Within DFT-LDA, Ti3Pt3Ge2Si [P3m1, #156] (remark: doubtful: it includes the strain energy of another functional's geometry) is found to have a heat of formation of -0.92 eV atom⁻¹.
Within DFT (PBEsol), CaEu2La3Zn3In3 [Imm2, #44] is found to have a heat of formation of -0.39 eV atom⁻¹.
Within r²SCAN+SOC, Cs2SnH6 [P-3m1] is found to have a heat of formation of -0.10 eV atom⁻¹.
Y2Se3 (yttrium(III) selenide) [C2/m, #12] was studied in WC (remark: doubtful: it includes the strain energy of another functional's geometry), where its heat of formation equals -1.91 eV atom⁻¹.
Within hybrid DFT (HSE06), CoSnPb [Ima2, #46] is found to have a heat of formation of 0.37 eV atom⁻¹.
SrRhO6I [P312] was studied in MACE-MPA-0+D3(BJ) (machine-learned potential), where its heat of formation equals -1.46 eV atom⁻¹.
Ca3PdAs4 [Immm, #71] was studied in BEEF-vdW, where its heat of formation equals -0.86 eV atom⁻¹.
Ca2AuSb [P4/mmm, #123] was studied in DFT (PBEsol), where its heat of formation equals -0.84 eV atom⁻¹.
Within MS1, KCd2InTe4 [I-42m, #121] is found to have a heat of formation of -0.52 eV atom⁻¹.
Within hybrid DFT (HSE06), NbPt4 [I4/m, #87] is found to have a heat of formation of -0.64 eV atom⁻¹.
Within RPA@r²SCAN, Ca2OsO6 [P-3] is found to have a heat of formation of -1.97 eV atom⁻¹.
Within DFT (PBEsol), TiW2Ir [P42/mmc] is found to have a heat of formation of -0.30 eV atom⁻¹.